{"formula": "[Ir(CH3N5)(OH)(H2O)4]2+ (solvent: water)", "case": "octahedral, singlet, ligand bound by 1 ring N, protonated at ring N; ligand, in any protonation state: 5-aminotetrazolate", "xc": "ωB97M-V/SMD//B3LYP-D4 with no outer waters", "Ir-N(ring) bond order (Wiberg)": 0.52, "Ir–OH Wiberg bond index": 0.56, "lowest Ir–O(H2O) WBI": 0.29, "highest Wiberg bond index (WBI) between Ir and a coordinated water molecule": 0.38}